We ran r2SCAN meta-GGA on Cl2 Cs2 F4 Pd1 [I4/mmm, tetragonal] and found that its enthalpy of formation is -2.0 eV atom⁻¹.
We ran r2SCAN+rVV10 on Bi2 La1 [Pnnm, orthorhombic] and found that its calculated band gap is 0.0 eV.